Task: estimate the r2SCAN result for FO10Rb2ScSi4 in I4/m, #87 (at 300 K).
Answer: upper cut-off frequency enclosing 50% of the integrated spectral thermal conductivity κ(ω) 96 1/cm

Task: estimate the r2SCAN result for WCoRu in Ima2.
Answer: average spin moment per Co atom including induced moments 0.54 Bohr magnetons

Task: estimate the r2SCAN result for Cl3K2N3O5Os in P21/m, #11.
Answer: EFG tensor eigenvalue V_zz for Os -4.85 ×10²¹ V/m², quadrupole asymmetry parameter for osmium 0.00, Os quadrupolar coupling magnitude 101 MHz and highest-frequency Os NQR line 50.5 MHz

Task: estimate the r2SCAN result for Ir-193 Mossbauer data on CeGe3Ir in I4mm, #107.
Answer: δ_IS (Ir, rel. to Ir metal) 0.07 mm/s, quadrupolar splitting for Ir -1.70 mm/s, EFG tensor eigenvalue V_zz for Ir -11.0 ×10²¹ V/m² and quadrupole asymmetry parameter for iridium 0.00

Task: estimate the r2SCAN result for CaF12Pd3Rb2 in P-1, #2.
Answer: net magnetization 0.00 μB/atom

Task: estimate the r2SCAN with HSE06 band edges result for N on O's site in ScAlCO in P63mc (in the growth that favours it most).
Answer: energy of defect formation with the Fermi level at the gap centre 0.90 eV

Q: What does r2SCAN give for Fe2AlSi in P4/mmm?
A: The T_C is 19 K, the T_MFA is 21 K and the Θ_CW is 21 K.

Q: What does r2SCAN with HSE06 band edges give for substitutional zirconium on the lanthanum site (ZrLa) in La2MoO6 in I41/acd, #142 (in the growth that favours it most) (remark: further charges may be stable)?
A: The energy of defect formation with the Fermi level at the gap centre is 0.02 eV.

Q: What does r2SCAN with spin–orbit coupling give for MnCu6Au5 in Immm?
A: The μ_orb of Mn (spins ∥ b) is -0.005 Bohr magnetons and the Mn orbital moment for magnetization along the a axis is 0.011 Bohr magnetons.

Task: estimate the r2SCAN+rVV10 result for I3Nb in C2/c, #15.
Answer: hole effective mass along the c axis 0.32 m_0, effective hole mass parallel to b 3.0 m_0 and hole eff. mass (a direction) 11 m_0

Task: estimate the r2SCAN with spin–orbit coupling result for As3In5S3 in Pmm2, #25 (remark: The undoped crystal's own electrons and holes change the coefficient by 10 μV/K or more up to 10¹⁸ per cm³ at 900 K, and the second set's often at heavier doping and lower temperature too. Those values hang on the gap, and on giving electrons and holes the same relaxation time. r2SCAN usually makes a gap too narrow. HSE06 gives these bands a gap of 0.98 eV).
Answer: thermopower S (undoped, a direction, 600 K) 9 uV/K and thermopower S (undoped, a direction, 900 K) -17 uV/K

Task: estimate the r2SCAN result for Au-197 Mossbauer data on AuIn2Y in Cmcm, #63.
Answer: quadrupolar splitting for Au 1.02 mm/s, EFG tensor eigenvalue V_zz for Au 9.03 ×10²¹ V/m² and quadrupole asymmetry parameter for gold 0.61

Task: estimate the r2SCAN result for glassy Zr0.7Si0.16Ta0.14 (remark: a learned potential made the glass).
Answer: tensile modulus 89.237 GPa

Task: estimate the HSE06 with spin–orbit coupling result for Al0.6875Ga0.3125N/In0.1875Al0.8125N on Al0.6875Ga0.3125N(10−10) (remark: this method failed a lab check: barrier for holes).
Answer: E_v(Al0.6875Ga0.3125N) - E_v(In0.1875Al0.8125N) -0.147 eV

Task: estimate the r2SCAN+rVV10 with HSE06 band edges result for substitutional gadolinium on the cadmium site (GdCd) in CdTe3Zn2 in Cc, #9 (in the growth that favours it most) (remark: further charges may be stable).
Answer: energy of defect formation with the Fermi level at the gap centre 1.52 eV

Task: estimate the r2SCAN with HSE06 band edges result for substitutional vanadium on the zirconium site in K2O9Si3Zr in P63/m, #176.
Answer: no-phonon line energy for hole trapping by the defect in charge state -1 3.93 eV, E_rel (h⁺ capture at q = -1) 1.12 eV, ⟨ħω⟩ (h⁺ capture, initial q = -1) 92 meV, Huang–Rhys factor S (lower bound, hole capture, q = -1) 12.2, crossing-point barrier for nonradiative multiphonon hole capture by the center in charge state -1 1.77 eV and PL band maximum ħω_max for radiative capture of a VBM hole in charge state -1 2.82 eV

Task: estimate the r2SCAN with HSE06's shift result for amorphous Sn56Zn23Si21 oxide (remark: a learned potential made the glass).
Answer: calculated Tauc gap 2.621 eV

Task: estimate the r2SCAN result for TiV6W5 in Immm.
Answer: elastic stiffness C44 41.6 GPa

Q: What does GW (G0W0 from r2SCAN) give for Ag2S2SeSn in Cmc21, #36?
A: The calculated minimum vertical gap between the valence and conduction bands is 1.16 eV, the calculated band gap including spin-orbit coupling is 1.15 eV and the calculated lowest direct energy gap with spin–orbit effects is 1.15 eV.

Task: estimate the r2SCAN result for Au2PtZn in P4mm, #99.
Answer: EFG tensor eigenvalue V_zz for Pt 10.9 ×10²¹ V/m² and quadrupole asymmetry parameter for platinum 0.00

Q: What does r2SCAN+rVV10 give for Cs2HgSe4Zn2 in C2/m, #12?
A: The EFG tensor eigenvalue V_zz for Hg is 45.9 ×10²¹ V/m² and the quadrupole asymmetry parameter for mercury is 0.07.

Task: estimate the r2SCAN with spin–orbit coupling result for CrFeRh2 in Pmmm, #47.
Answer: Fe orbital moment for magnetization along the a axis 0.054 Bohr magnetons, Cr orbital moment for magnetization along the c axis 0.019 Bohr magnetons and Fe orbital moment for magnetization along the c axis 0.053 Bohr magnetons

Q: What does r2SCAN give for the a-Al0.7Si0.3O1.65/single-layer tungsten disulfide insulator-semiconductor interface (remark: a learned potential made the glass; this method failed its lab check)?
A: The mass density of the insulator is 2.523 g/cm^3 and the ε_∞ of the gate dielectric is 2.377.

Task: estimate the r2SCAN+rVV10 result for AsHgP in C2, #5.
Answer: vibrational entropy S_vib at T = 50 K 29.7 J/(mol K), vibrational entropy S_vib at T = 100 K 58.8 J/(mol K), vibrational entropy S_vib at T = 200 K 99.6 J/(mol K), vibrational entropy S_vib at T = 298 K 126.6 J/(mol K), vibrational entropy S_vib at T = 600 K 177.0 J/(mol K) and vibrational entropy S_vib at T = 1000 K 214.8 J/(mol K)